MACE-MPA-0 (machine-learned potential) run on Ti4RuPd in P4/mmm finished: elastic constant C44 = 70.90 GPa, Poisson's ratio from the Hill-averaged bulk and shear moduli = 0.330, longitudinal sound speed in the polycrystalline material = 5.999 km/s, aggregate shear-wave velocity V_S = 3.024 km/s, θ_D^el = 403.6 K